Hf2ZrNi3PdAs4 in Pm by r2SCAN meta-GGA -> number of electrons in occupied 4d states per Pd atom 9.2, centroid of the occupied Pd 4d PDOS (E<sub>F</sub> = 0) -3.83 eV, number of electrons in occupied 4s states per As atom 1.5, centroid of the occupied As 4s PDOS (E<sub>F</sub> = 0) -12.33 eV, number of electrons in occupied 4p states per As atom 3.8, centroid of the occupied As 4p PDOS (E<sub>F</sub> = 0) -4.47 eV